cubic Sn₃PbS₄ (Pm3̄m, cubic)
functional: MACE-MPA-0 (machine-learned potential)
remark: doubtful: the cell and its end members may not have kept one structure
energy of mixing from PbS and SnS in the Fm-3m structure: 3.154 meV/atom